Calculated properties

low-cristobalite SiO₂(101) (single-silanol coverage: 4.9 nm⁻²), band of the Si-O stretch of O bonded to B and Si (mixed with the bend of OH bonded to Si; motion of the slab's own bonds; one mode per cell) at the reacting site after the step O-H* + BCl3 → O-BCl2* + HCl, slab model with a cell area of 1.6 nm²
functional: r2SCAN+rVV10
remark: not checked against measurements; the product may have lower forms
infrared intensity per cell for polarization perpendicular to the surface: 140 km/mol

the reaction SiH4* → SiH3* + H* on Ru(0001) precovered with 6.9 Cl per nm², 1.02 nm² cell
functional: RPBE//rev-vdW-DF2
remark: it may split as it lands
transition-state energy relative to the adsorbed reactant: 0.31 eV

cubic PtAl₂ in Fm-3m, cubic, Si incorporated on the Pt sublattice
functional: DFT-r2SCAN
Si Bader charge: -3.01 e
μ(Si): 0 μ_B
defect relaxation volume: 0.4 Å^3
nearest Si–Al separation: 2.60 Å

HCOOH(ads) → COOH(ads) + H(ads) on MeCp-covered Rh(111) (1.9 MeCp/nm²), periodic surface cell of 1.57 square nanometres
functional: RPBE//rev-vdW-DF2
remark: any barrier to entering the layer is left out
E_TS relative to the gas-phase reactant: 0.60 eV

Br on one N site 4.8 Å below the N-terminated ε-TaN(10-11) surface
functional: rev-vdW-DF2
remark: this method missed its lab check on pure metals
ΔE_sub, N replaced by Br, references gaseous HBr − ½ H₂ (for Br) and gaseous NH₃ − 3/2 H₂ (for N): 7.56 eV

gaseous AlEt, name: ethylaluminium
functional: binary-encounter-Bethe (BEB) theory on G0W0 levels//ωB97X-D3(BJ)
remark: not checked against measurements
total ionization cross section at an incident electron energy of 8 eV: 0.0979 Å²
total ionization cross section at an incident electron energy of 10 eV: 0.820 Å²
total ionization cross section at an incident electron energy of 12 eV: 1.50 Å²
total ionization cross section at an incident electron energy of 15 eV: 2.95 Å²
total ionization cross section at an incident electron energy of 20 eV: 5.41 Å²
total ionization cross section at an incident electron energy of 30 eV: 8.39 Å²

tetragonal NbP in I4₁md, tetragonal, unsupported 1.09-nm-thick nanosheet with (112) faces, made, [11-1] transport at 300 K, asymmetrically terminated film of 10 atomic planes, Nb-terminated top side decorated with ordered F adatoms at an areal density of 3.4 nm⁻²
functional: RPBE on rescaled r2SCAN geometries
remark: not checked against measurements; functionals differ widely on its moments
G_ball/W (ΔE_F = -0.2 eV): 1.86 G₀/nm
G_ball/W (ΔE_F = -0.1 eV): 1.97 G₀/nm
G_ball/W (ΔE_F = +0.1 eV): 2.34 G₀/nm
G_ball/W (ΔE_F = +0.2 eV): 2.80 G₀/nm

[Cd(C₂H₇NO)(OH)(H₂O)₄]⁺ in aqueous solution, octahedral, singlet, ligand bound by 1 amine N, protonated at alcohol O; ligand, in any protonation state: ethanolamine
functional: ωB97M-V/SMD//B3LYP-D4 with 12 explicit outer waters
total outer-water charge (IAO): 0.23 e

amorphous Ta₂O₅ with a surface OH density of 4.7 nm⁻², C atom (bonded to 3 H and C) of intact adsorbed EtSH, θ = 0.79 nm⁻²
functional: HSE06 ΔSCF on r2SCAN+rVV10 geometries
remark: not checked against measurements; one small patch, and a learned potential made the glass; the surface is metastable, as it has a lower form
C 1s binding energy shift relative to C bonded to 3 H and C in gas-phase ethanethiol: -1.26 eV

a-Ga-Zn-O (cation ratio Ga:Zn = 1:1), O atom (neighbours Ga at 1.86 Å (which has 5 O), Zn at 1.93 Å (4 O), Zn at 1.95 Å (5 O); 3.22 Å from the defect) at an O vacancy (charge +2; the missing O was bonded to 1 Ga and 3 Zn; nearest metals Ga at 2.5 Å, Zn at 2.6 Å, Zn at 2.7 Å, Zn at 2.8 Å and Ga at 3.6 Å)
functional: r2SCAN with half a core hole
remark: such values missed their lab check; a learned potential made the glass; includes a lasting rearrangement of the glass
O K-edge NEXAFS onset shift referenced to the same atom without the defect: -0.71 eV
O K-edge NEXAFS centroid shift referenced to the same atom without the defect: -0.11 eV

otherwise hydrogen-covered silicon (110) surface, reaction C2H2(g) → C2H2* (addition to dangling bonds; one C atom bonds to each site) at two top atoms that face each other across a trough (bare Si and bare Si), 1.25 nm² simulation cell
functional: RPBE//r2SCAN+rVV10
remark: not checked against measurements
energy of the product relative to the separated reactants: -2.28 eV

fluorinated monoclinic HfO2(-111), with 18.3 F per nm², one impact of a neutral 50 eV Ar atom, incident at 75° from the normal, on a line that passes 0.66 Å from F 1.8 Å above the top and 1.29 Å from F 1.0 Å above the top, slab at 0 K, depths below the host's highest atom, negative above it
functional: r2SCAN molecular dynamics
remark: one trajectory, not a mean
distance of the incident particle from the nearest target atom 0.8 fs into the simulation: 3.25 Å
distance of the incident particle from the nearest target atom 5 fs into the simulation: 2.86 Å
distance of the incident particle from the nearest target atom 9.2 fs into the simulation: 2.58 Å
distance of the incident particle from the nearest target atom 13.4 fs into the simulation: 2.46 Å
distance of the incident particle from the nearest target atom 17.6 fs into the simulation: 2.51 Å
distance of the incident particle from the nearest target atom 21.8 fs into the simulation: 2.73 Å

LaCl₃(10-10) facet, ligand transfer Cl* + Al(CH3)3 → CH3* + AlCl(CH3)2, which hands CH3 to a top La atom (originally bonded to 8 Cl), in-plane supercell area: 1.96 nm2
functional: r2SCAN+rVV10
transition-state Bader charge of the reacting La atom: 2.06 e
transition-state Bader charge of the reacting Cl atom: -0.82 e
transition-state Bader charge of the reacting Al atom: 2.39 e
transition-state Bader charge of the reacting C atom: -0.52 e

amorphous In-Ga-Zn oxide (In:Ga:Zn = 1:1:4), O atom (bonded to 2 In and 2 Zn; 2.91 Å from the defect) at an O vacancy holding two H (charge +2; as one H on metal and a hydroxyl; the missing O was bonded to 2 In and 2 Zn; nearest metals In at 1.9 Å, Zn at 2.1 Å, Zn at 2.2 Å, Ga at 3.1 Å and In at 3.2 Å)
functional: HSE06 on r2SCAN geometries
remark: such values missed their lab check; a learned potential made the glass
¹⁷O NMR quadrupolar coupling parameter C_Q: 3.49 MHz

3C-SiC in F-43m, Au on Si's site, 3C polytype, charge 0, spin 3/2, about Td symmetry, nucleus: Si with 4 C at 1.89 Å, 4.36 Å from the atom with the most spin, mean of 6 alike
functional: r2SCAN on HSE06 geometries
remark: the isotropic part lacks core polarization
isotropic ²⁹Si hyperfine parameter A_iso: 0.51 MHz
anisotropic ²⁹Si hyperfine constant b (A∥ = a + 2b): -0.10 MHz

NH₂-, OH- and NH-terminated amorphous Si₂N₂O (1.7, 3.4 and 3.4 per nm², respectively), W atom (bonded to 6 F, and to O of the surface) of intact adsorbed WF6, θ = 0.85 nm⁻²
functional: r2SCAN+rVV10
remark: one small patch, and a learned potential made the glass; the surface is metastable, as it has a lower form; a bond of the surface opens
d_min(W–F): 1.85 Å
maximum W–F bond length: 1.99 Å
distance from adsorbate W to the bonded surface O atom: 1.85 Å
height relative to the topmost heavy atom of the surface before adsorption: 0.7 Å

a-In-Ga-O (cation ratio In:Ga = 1:2), O atom (bonded to 2 In and 2 Ga; 2.92 Å from the defect) at interstitial H (charge -1; as H on metal; nearest metals Ga at 1.6 Å, In at 2.5 Å, Ga at 2.7 Å, Ga at 2.8 Å and In at 3.5 Å)
functional: DFT-r2SCAN
remark: such values missed their lab check; a learned potential made the glass; usually not the lowest form at this charge; includes a lasting rearrangement of the glass
¹⁷O NMR quadrupolar coupling parameter C_Q: 3.84 MHz
quadrupolar asymmetry: 0.38

cubic GaAs in F-43m, cubic, Li interstitial at the Ga-core 30° Shockley partial dislocation, Burgers vector 1/6⟨112⟩, line along ⟨110⟩, glide plane (111), core structure: glide set, with its core atoms paired along the line, one defect per 16.0 Å of line
functional: DFT-r2SCAN
shortest interatomic distance to Li at the core in charge state +1: 2.81 Å
Löwdin Q(Li), core site, charge state +1: 0.78 e
separation between the most favourable binding site and the centre of the dislocation core in charge state +1: 0.9 Å
ΔV/V (Voronoi) of its most favorable site in the clean core (q = +1): 2.7 %

cubic OsAl in Pm-3m, cubic, vacancy-assisted Ga migration, substitutional on the Al site, paired with an Al vacancy, chemical potentials limited by the elemental phases or spontaneous vacancy formation, competing compounds neglected
functional: optB86b-vdW on r2SCAN geometries
remark: the same calculation in r2SCAN missed its lab check; an upper bound; diffusion in real samples may be far faster
Q with thermal equilibrium vacancies (Os-rich limit): 5.65 eV
Q with thermal equilibrium vacancies (Al-rich limit): 6.39 eV

CoSi₂ film grown by thermal ALD from successive Co(CO)₃(NO), Si₂Cl₆ and H₂ exposures, in that order, on Co/Si-terminated CoSi₂(110), doses: 10 Pa for 2 s then 100 Pa for 10 s then 100 Pa for 10 s, with 5 s purges
functional: a mean-field microkinetic model on rev-vdW-DF2 (worse than guessing on published processes)
remark: this model missed its lab check; the model has no sink for the precursor's carbon, so any that stays limits growth; saturation is unsure, as dense layers rebuild the surface; self-limited growth, with solid Si3N4 favoured
net per-cycle Co growth at 400 °C: 0.28 atoms/nm²
net per-cycle Si growth at 400 °C: 0.56 atoms/nm²

reaction Ni(EtCp)2(g) + SiH4(g) → NiSi(s) + EtCpH(g) + cyclo[C(CHCH3)CHCHCHCH](g) + 2 H2(g), EtCpH: 1-ethylcyclopentadiene
functional: ωB97M(2) with measured sublimation enthalpies and rev-vdW-DF2's formation energy of the solid
remark: the same calculation in ωB97M-V missed its lab check
enthalpy of reaction at 298 K: 0.14 eV

pre-reaction complex for the gas-phase abstraction reaction GeH₄ + O → GeH₃ + OH, on the triplet surface
functional: ωB97X-D3(BJ)
Ge-H bond length (bond that breaks during the reaction): 1.54 Å
Mayer bond order of the Ge–H bond broken in the reaction: 0.96
distance between the O and H atoms that become bonded in the reaction: 2.82 Å
O-H Mayer bond order (bond formed by the reaction): 0.00

reactant complex of the gas-phase abstraction Ru(C2H5)Cp(CO)2 + F → Ru(CH3CH)Cp(CO)2 + HF, 2S+1 = 2
functional: ωB97X-D3(BJ)
entropy with respect to the infinitely separated reactants (298 K, 1 bar): -113.3 J/(mol K)
Ru–F distance for the extra bond between the two reactants: 2.06 Å
Mayer bond order of the extra ruthenium–fluorine bond connecting the two reactant fragments: 0.60
Hirshfeld fragment charge (first reactant): 0.39 e
integrated spin density on the atoms of reactant 1: 0.93

HfZrO₄ in Pc, monoclinic, Sc incorporated on the Hf sublattice next to Al incorporated on the Hf sublattice, polar orthorhombic phase, Hf and Zr in alternate (001) planes, charge -1, spin 1/2, about C1 symmetry, nucleus: Hf with 7 O at 2.05 to 2.25 Å, 3.65 Å from the atom with the most spin
functional: DD-PBE0 on HSE06 geometries
remark: this charge is never the stable one; the isotropic part lacks core polarization
¹⁷⁷Hf Fermi contact hyperfine interaction: -6.53 MHz
dipolar ¹⁷⁷Hf hyperfine coupling constant T (A∥ = a_iso + 2T): 0.26 MHz